Computed values

With HSE, we obtain for K$_{4}$SmHo$_{3}$Se$_{8}$ (R$\bar{3}$m, No. 166) (remark: 4f levels left out) a computed energy band gap of 2.68 eV.
With HSE, we obtain for CsRb2GdF6 (C2/m) a computed energy band gap of 7.64 eV.
Calculations on YRhTeO6 (P-31c) with HSE yield a computed energy band gap of 4.08 eV.
Calculations on Li$_{8}$InO$_{6}$ (R$\bar{3}$, No. 148) with HSE yield a computed energy band gap of 0.00 eV.